crystal & symmetry & system & functional & remark & result \\
\hline
S4 Sn1 Ti1 & I$\bar{4}$ & neutral V$_{\mathrm{Sn}}$, 30-atom cell, chemical potentials of the pure elements & GGA-PBE & doubtful: it includes the strain energy of another functional's geometry & formation energy E$_{f}$ 2.05 eV \\
Al2 B1 In2 P5(010) slab & Cm & film thickness 7.7 Å & r²SCAN & - & E$_{surf}$ 0.72 J/m2 \\